gas-phase silylation reaction In(CH3)3 + Si2Cl6 → In(SiCl3)(CH3)2 + SiCl3CH3 by PW6B95-D3(BJ)//ωB97X-D3(BJ) (remark: not checked against measurements; a lower saddle may exist) => transition-state enthalpy at 298 K (relative to the separated reactants, singlet path, step 1 of 2) 74.8 kJ/mol